Computed values

Task: estimate the HSE06 result for BaLi2Si in P63/mmc (remark: doubtful: it includes the strain energy of another functional's geometry).
Answer: energy of formation -0.28 eV/atom